When α-PtTi (+1.12% [100]/[010] shear strain) is calculated with HSE, the calculated band-gap energy is 0.00 eV. When Ba3Au2Cd2As4 (space group P-3m1) (on the lattice of Ba3Au2Zn2As4) is calculated with HSE, the calculated band-gap energy is 0.00 eV.